DFT-PBEsol run on wurtzite AlP (P63mc, No. 186), +2% uniaxial deformation along [1-100] finished: static dielectric constant κ = 10.7; vs experiment: unstrained AlP (F-43m): static permittivity = 9.8 (300 K)